Calculated properties

TiSi2(001) (Strukturbericht C54, clean surface), C atom (bonded to 3 H and C) of intact adsorbed C2H6, adsorbate coverage of 0.64 per nm² | r2SCAN ΔSCF on r2SCAN+rVV10 geometries (remark: not checked against measurements; the thin slab distorts; the surface is metastable, as it has a lower form) | vacuum-referenced C 1s binding-energy shift (work function of the adsorbate-free surface added) vs. gas-phase C2H6 (C bonded to 3 H and C): -1.39 eV | initial-state contribution to the C 1s core-level shift relative to C bonded to 3 H and C in gas-phase C2H6 (work function of the adsorbate-free surface added): 0.63 eV | C 1s binding-energy shift due to final-state screening (relative to C with bonds to 3 H and C in C2H6 vapour, after adding the adsorbate-free surface's work function): -2.02 eV
H:Si0.5Ge0.5(100)-(2×1) with both atoms of every dimer singly H-terminated, C atom (in C9H24HfN3; bonded to 2 H, N and C; one of 3 alike) of the adsorbed product of the step Si-H* + Hf(NEtMe)4 → Si-Hf(NEtMe)3* + HNEtMe, adsorbate coverage of 0.82 per nm² | HSE06 ΔSCF on r2SCAN+rVV10 geometries (remark: not checked against measurements; one random arrangement of the alloy; the product may have lower forms) | shift in C 1s core binding energy relative to carbon attached to 2 H, N and another C in Hf(NMeEt)4 gas: -0.02 eV
amorphous HfO2 with 6.7 OH per nm², C atom (bonded to 2 O and C) of intact adsorbed acetic acid, coverage 0.84 per nm² | HSE06 ΔSCF on r2SCAN+rVV10 geometries (remark: not checked against measurements; one small patch, and a learned potential made the glass; less sure, as electrons probably drifted into a level that the hole pulls down) | C 1s binding energy shift relative to C bonded to 2 O and C in gas-phase AcOH: -1.15 eV
H-terminated Si(100)-(2×1) (one H per dimer atom), C atom (in C2H5; bonded to 3 H and C) of reacted C2H4 (turned into C2H5 (with H from the slab, on Si)), adsorbate coverage of 0.85 per nm² | HSE06 ΔSCF on r2SCAN+rVV10 geometries (remark: not checked against measurements; other products may be lower) | C 1s binding energy shift relative to C bonded to 2 H and C in gas-phase C2H4: -1.51 eV
Ru(0001) with a quarter monolayer of atomic oxygen adsorbed at hcp hollows in a (2×2) arrangement, C atom (in C9H9O3Ru; bonded to 3 C and Ru; one of 2 alike) of the adsorbed product of the step Ru(dmbd)(CO)3 → C9H9O3Ru* + H* (Ru(dmbd)(CO)3 dissociates at a C-H bond of one of the diene's methyls; dmbd = 2,3-dimethylbutadiene), adsorbate coverage of 0.99 per nm² | r2SCAN ΔSCF on r2SCAN+rVV10 geometries (remark: not checked against measurements; the product may have lower forms) | core-level C 1s binding-energy shift (relative to C bonded to 3 C and Ru in gaseous Ru(dmbd)(CO)3, after adding the adsorbate-free surface's work function): -1.12 eV | initial-state part of the C 1s shift (relative to C bonded to 3 C and Ru in gaseous Ru(dmbd)(CO)3, after adding the adsorbate-free surface's work function): 1.10 eV | final-state (screening) part of the C 1s shift (relative to C bonded to 3 C and Ru in gaseous Ru(dmbd)(CO)3, after adding the adsorbate-free surface's work function): -2.22 eV
bare RuAl(110), C atom (bonded to 2 H and C, and to 2 Ru of the surface; one of 2 alike) of intact adsorbed (2,4-dimethylpentadienyl)(ethylcyclopentadienyl)ruthenium, coverage 1.00 per nm² | r2SCAN ΔSCF on r2SCAN+rVV10 geometries (remark: not checked against measurements; partly dissociated, with a bond stretched by over 18%) | core-level C 1s binding-energy shift (relative to C bonded to 2 H, C and Ru in gaseous Ru(EtCp)(dmpd), after adding the adsorbate-free surface's work function): -0.15 eV | initial-state part of the C 1s shift (relative to C bonded to 2 H, C and Ru in gaseous Ru(EtCp)(dmpd), after adding the adsorbate-free surface's work function): 2.23 eV | final-state (screening) part of the C 1s shift (relative to C bonded to 2 H, C and Ru in gaseous Ru(EtCp)(dmpd), after adding the adsorbate-free surface's work function): -2.38 eV
clean α-Al2O3(0001), C atom (in C2H6N; bonded to 3 H and N; one of 2 alike) of reacted Ta(NMe2)5 (split into C8H24N4Ta (on Al and O) and C2H6N (on Al)), adsorbate coverage of 0.73 per nm² | r2SCAN ΔSCF on r2SCAN+rVV10 geometries (remark: not checked against measurements; other products may be lower) | core-level C 1s binding-energy shift (relative to C bonded to 3 H and N in gaseous Ta(NMe2)5): -0.60 eV | initial-state part of the C 1s shift (relative to C bonded to 3 H and N in gaseous Ta(NMe2)5): 0.00 eV | final-state (screening) part of the C 1s shift (relative to C bonded to 3 H and N in gaseous Ta(NMe2)5): -0.60 eV
OH-terminated amorphous SiO2 (4.1 OH nm⁻²), C atom (in a molecule with no bond to the surface; bonded to 2 H and 2 C; one of 2 alike) of intact adsorbed (benzene)(1,3-cyclohexadiene)ruthenium, adsorbate coverage of 0.69 per nm² | PBEsol ΔSCF on r2SCAN+rVV10 geometries (remark: not checked against measurements; one small patch, and a learned potential made the glass; the surface is metastable, as it has a lower form) | core-level C 1s binding-energy shift (relative to C bonded to 2 H and 2 C in gaseous Ru(C6H6)(chd)): -0.02 eV
bare Mo(110) surface, C atom (in C6H16NSi; bonded to H, N and 2 C; one of 2 alike) of reacted SiH3(NiPr2) (split into C6H16NSi (on Mo) and H (on Mo)), adsorbate coverage of 0.89 per nm² | PBEsol ΔSCF on r2SCAN+rVV10 geometries (remark: not checked against measurements; other products may be lower; the hole is probably overscreened in this small cell; a charge-transfer final state, so the main line may lie higher) | core-level C 1s binding-energy shift (relative to C bonded to H, N and 2 C in gaseous SiH3(NiPr2), after adding the adsorbate-free surface's work function): -0.61 eV
(2×2) phase of fcc-site O on Ir(111) at 1/4 ML coverage, C atom (in C14H17Ru; bonded to H, 2 C and Ru; one of 8 alike) of the adsorbed product of the step Ru(EtCp)2 → C14H17Ru* + H* (Ru(EtCp)2 dissociates at a C-H bond of an ethyl's CH3), adsorbate coverage of 0.98 per nm² | RPBE ΔSCF on r2SCAN+rVV10 geometries (remark: not checked against measurements; the product may have lower forms; the hole is probably overscreened in this small cell; a charge-transfer final state, so the main line may lie higher) | shift in carbon 1s binding energy from that of carbon bonded to H, 2 C and Ru in gaseous bis(ethylcyclopentadienyl)ruthenium, 1.43, 1.43 and 2.18 Å from its non-hydrogen neighbors, once the adsorbate-free surface's work function is added: -0.03 eV
unfunctionalized (10-10) face of ZnO in the wurtzite structure, C atom (in C9H24HfN3; bonded to 2 H, N and C; one of 3 alike) of the adsorbed product of the step Hf(NEtMe)4 → Hf(NEtMe)3* + NEtMe*, adsorbate coverage of 0.75 per nm² | HSE06 ΔSCF on r2SCAN+rVV10 geometries (remark: not checked against measurements; the product may have lower forms) | shift in C 1s core binding energy relative to carbon attached to 2 H, N and another C in Hf(NMeEt)4 gas: -0.04 eV
bare monoclinic ZrO2(-111), C atom (in C4F4; bonded to F and C, and to O of the surface) of reacted hexafluorobutadiene (split into C4F4 (on O and Zr) and 2 × F (on Zr)), coverage 0.75 per nm² | r2SCAN ΔSCF on r2SCAN+rVV10 geometries (remark: not checked against measurements; other products may be lower; less sure, as electrons probably drifted into a level that the hole pulls down) | C 1s binding energy shift relative to C bonded to 2 F and C in gas-phase C4F6: -1.07 eV | ΔBE_final-state(C 1s) vs. C bonded to 2 F and C in C4F6(g): -1.74 eV
clean (010)-oriented NiSi surface (Pnma convention, b shorter than a and c), C atom (in CF2; bonded to 2 F, and to 2 Si of the surface) of reacted CF3 (split into CF2 (on Si) and F (on Si)), adsorbate coverage of 0.89 per nm² | r2SCAN ΔSCF on r2SCAN+rVV10 geometries (remark: not checked against measurements; the thin slab distorts; the surface is metastable, as it has a lower form; other products may be lower) | E_B(C 1s) + Φ(adsorbate-free surface) − E_B(C 1s of C bonded to 4 H in gas-phase CH4): 0.78 eV | initial-state C 1s CLS vs C bonded to 4 H in CH4(g), after adding Φ of the adsorbate-free surface: 5.04 eV | relaxation contribution to the C 1s chemical shift relative to C bonded to 4 H in the free CH4 molecule, after addition of the adsorbate-free substrate's work function: -4.26 eV
clean (100)-oriented TiN surface, C atom (in C9H24HfN3; bonded to 3 H and N; one of 3 alike) of the adsorbed product of the step Hf(NEtMe)4 → Hf(NEtMe)3* + NEtMe*, adsorbate coverage of 0.86 per nm² | r2SCAN ΔSCF on r2SCAN+rVV10 geometries (remark: not checked against measurements; the product may have lower forms; the hole is probably overscreened in this small cell) | core-level C 1s binding-energy shift (relative to C bonded to 3 H and N in gaseous Hf(NEtMe)4, after adding the adsorbate-free surface's work function): -1.31 eV | final-state (screening) part of the C 1s shift (relative to C bonded to 3 H and N in gaseous Hf(NEtMe)4, after adding the adsorbate-free surface's work function): -1.94 eV
bare Rh(111) surface, C atom (bonded to 3 H and N; one of 6 alike) of intact adsorbed ZrCp(NMe2)3, adsorbate coverage of 1.01 per nm² | r2SCAN ΔSCF on r2SCAN+rVV10 geometries (remark: not checked against measurements) | C 1s core-level shift (CLS) referenced to C bonded to 3 H and N in a free ZrCp(NMe2)3 molecule, with the adsorbate-free substrate's work function added: -0.29 eV | initial-state part of the C 1s shift (relative to C bonded to 3 H and N in gaseous ZrCp(NMe2)3, after adding the adsorbate-free surface's work function): 2.16 eV | final-state (screening) part of the C 1s shift (relative to C bonded to 3 H and N in gaseous ZrCp(NMe2)3, after adding the adsorbate-free surface's work function): -2.45 eV
bare β-Si3N4(0001), C atom (bonded to 2 C and O, and to N of the surface) of intact adsorbed acetylacetone (enol), coverage 0.67 per nm² | HSE06 ΔSCF on r2SCAN+rVV10 geometries (remark: not checked against measurements; the surface is metastable, as it has a lower form; at best metastable, as a reacted form is lower) | ΔE_b(C 1s) relative to the C site in an isolated Hacac molecule bonded to O and 2 C (non-H neighbors at 1.31, 1.38 and 1.49 Å): 0.93 eV
bare W(110) surface, C atom (in CH3; bonded to 3 H, and to 3 W of the surface) of the adsorbed product of the step AlMe3 → AlMe2* + Me*, adsorbate coverage of 0.88 per nm² | r2SCAN ΔSCF on r2SCAN+rVV10 geometries (remark: not checked against measurements; the product may have lower forms) | C 1s XPS chemical shift vs. gas-phase Al(CH3)3 (its C bonded to 3 H and Al), corrected by adding the work function of the surface without the adsorbate: -0.02 eV | initial-state part of the C 1s shift (relative to C bonded to 3 H and Al in gaseous AlMe3, after adding the adsorbate-free surface's work function): 3.20 eV | final-state (screening) part of the C 1s shift (relative to C bonded to 3 H and Al in gaseous AlMe3, after adding the adsorbate-free surface's work function): -3.22 eV
clean (110)-oriented NiAl surface, C atom (bonded to 3 H and N; C-N 1.48 Å; one of 5 alike) of intact adsorbed Al(NMe2)3, adsorbate coverage of 1.08 per nm² | PBEsol ΔSCF on r2SCAN+rVV10 geometries (remark: not checked against measurements) | core-level C 1s binding-energy shift (relative to C bonded to 3 H and N in gaseous Al(NMe2)3, after adding the adsorbate-free surface's work function): -0.87 eV
4H-silicon carbide (P6_3mc), P dopant on a C site neighboring a H interstitial defect, 4H polytype, charge 0, on the C site with 4 Si at 1.89 Å, atom: C with 4 Si at 1.86 to 1.89 Å, 2.3 Å from the defect | HSE06 ΔSCF on r2SCAN geometries (remark: such values missed their lab check) | C 1s core-level shift relative to the same site in the perfect crystal: -0.37 eV | ΔE_B(C 1s) relative to the perfect-crystal C site average: -0.34 eV